DFT results

Calculations on EuLu2O4 [Pnma] with the RPA on the spins' coupling (on r2SCAN+U's orbitals) (remark: too small to rank the orders) yield a lead of parallel spins by the RPA of 0.0 meV per magnetic atom.
Calculations on BaCoO₂ [P3₁21, trigonal] with the RPA on the spins' coupling (on r2SCAN+U's orbitals) yield a lead of parallel spins by the RPA of -75 meV per magnetic atom and a coupling across one anion by the RPA of -18.9 meV.